Within Boltzmann equation in r2SCAN+U, with Mn's mass set to 24, Mn2TiO4 (manganese orthotitanate) [P4322, tetragonal] (temperature: 300, grain: 50, mass of: Mn, mass: 24.0) (remark: without scattering by spins) is found to have a κ_lat,b(300 K) from r²SCAN+U BTE calculations with the mass of one atomic species changed of 7.57 W m⁻¹ K⁻¹, a r²SCAN+U Boltzmann transport lattice thermal conductivity κ_lat along c at 300 K with one element assigned a different mass of 8.06 W m⁻¹ K⁻¹ and a mean LTC at 300 K and 50 nm grain size from BTE calculations in r2SCAN with a Hubbard U correction after changing one element's atomic mass of 3.70 W m⁻¹ K⁻¹.